crystal & case & method & remark & result \\
\hline
O vacancy near the amorphous HfO2/amorphous Al2O3 interface & 1.7 Å into the amorphous HfO2 from interface 2, at a site bonded to 1 Al + 2 Hf & HSE06 hybrid DFT & one site in one model; the glass itself may hold the carrier; not converged with the cell's size; this method missed its lab check & E(0/-1) − EV, with EV of amorphous HfO2 4.85 eV; Ec − E(0/-1), amorphous HfO2 0.71 eV; E(0/-1) − EV, with EV of amorphous Al2O3 4.60 eV; Ec − E(0/-1), amorphous Al2O3 0.84 eV \\
interstitial hydrogen near the interface between amorphous HfO2 and the underlying amorphous SiO2 & 0.8 Å into the amorphous SiO2 from interface 1, bonded to 1 O at charge +1, bonded to 1 Hf at charge -1 & TASK & one site in one model; includes a wider rearrangement of the stack; not converged with the cell's size; the same calculation in HSE06 missed its lab check & E(+1/-1) − EV, with EV of amorphous HfO2 3.09 eV \\